Calculated properties

Compound & Space group & System & Theory & Theoretical E$_{gap}$ [eV] & experimental value \\
\hline
TiGeSi$_{2}$O$_{8}$ & Pm & - & DD-r2SCANH & 3.71 & - \\
NiLa$_{2}$P & Pnma & - & HSE12 & 0.00 & - \\
CrC$_{2}$ & P6/mmm & lattice parameters set to CrB$_{2}$ values & LDA (VWN) & 0.00 & - \\
In$_{2}$Ni$_{2}$Na & C2/m & lattice parameters set to SrNi$_{2}$In$_{2}$ values & DFT-PBEsol & 0.00 & - \\
SnSc$_{2}$CdO$_{6}$ & R3 & ε = +1% along [0001], all other strain components zero & DFT-HSE06 & 4.22 & - \\
BaTaO3 & Pm-3m & on the lattice of BaPuO3 & DFT-PBEsol & 0.00 & - \\
C$_{15}$H$_{10}$O$_{2}$ & P$\bar{1}$ & - & DD-r2SCANH & 3.49 & - \\
Sn$_{3}$TiSSe$_{7}$ & P3m1 & P = 2 GPa & HSE12 & 0.91 & - \\
Pt$_{7}$Mn & Cmmm & +1.5% biaxial strain in (001), no Poisson relaxation & mBEEF & 0.00 & - \\
Zn$_{3}$Cd$_{3}$SeTe$_{5}$ & P3m1 & - & DFT-PBEsol & 0.28 & - \\
HfZrNi4 & F-43m & - & HSE12s+SOC & 0.00 & - \\
C10H8Br2I2Sb2Pt & P-1 & - & HSE06+D3(BJ) & 0.00 & - \\
Nb$_{2}$SiC & P6$_{3}$/mmc & - & DFT-r2SCAN & 0.00 & - \\
InSbTe$_{2}$ & C2/m & - & SCAN0 & 1.24 & - \\
Fe$_{9}$PdPt$_{2}$ & P4/mmm & [001] axis strained uniaxially by -1.5% & TM & 0.00 & - \\
SnSe & I4/m & P = 3 GPa & DFT-HSE06 & 0.70 & SnSe (orthorhombic distorted rocksalt) at ambient pressure: band gap 0.9 eV \\
SiF4 & C2/c & +2% biaxial strain in the (001) plane, other dimensions held & HSE06+D3 & 10.25 & - \\
ScB2C & Pmma & - & HISS & 0.00 & - \\
V4Zr & I4/m & - & DFT-r2SCAN & 0.00 & - \\
Pd2Cu2Sn & C2/m & +3% biaxial strain in the (001) plane, other dimensions held & DFT-r2SCAN & 0.00 & - \\
MnNb$_{5}$ & P4/mmm & - & DFT-HSE06 & 0.00 & - \\
Co$_{2}$FeHf$_{2}$ & Immm & - & PBEsol+DMFT & 0.00 & - \\
Mo3S4 & R-3 & -0.75% uniaxial strain along [1-100] & DFT-r2SCAN & 0.00 & unstrained Mo3S4 (Mo6PbS8 type, R-3): band gap 0 eV (a metal, no gap) \\
delafossite CuAlO2 & R-3m & -1% uniaxial strain along [0001] & DFT-PBEsol & 1.98 & - \\
Ga$_{2}$Sc$_{2}$YN$_{5}$ & R3m & lattice parameters set to YSc$_{2}$In$_{2}$N$_{5}$ values & LAK & 1.58 & - \\
AlNaTe$_{2}$ & P$\bar{3}$m1 & - & mTASK & 1.99 & - \\
HfV$_{3}$CN$_{3}$ & P4/mmm & lattice parameters set to Ti$_{3}$HfCN$_{3}$ values & DFT-PBEsol & 0.00 & - \\
CrTi$_{2}$ & I4/mmm & +3% biaxial strain in (001), no Poisson relaxation & DFT-HSE06 & 0.00 & - \\
SiC & P$\bar{4}$m2 & +1% biaxial strain in (001), no Poisson relaxation & DFT (LDA) & 0.00 & unstrained SiC (4H, P63mc): band gap 3.26 eV (below 5 K) \\
rhombohedral LaFeO3 & R-3c & - & DFT-PBEsol & 0.00 & - \\
Pb4SSe2Te & P-4m2 & - & DFT-HSE06 & 0.87 & - \\
ZnBa$_{3}$S$_{4}$ & R$\bar{3}$c & - & DD-PBE0 & 3.13 & - \\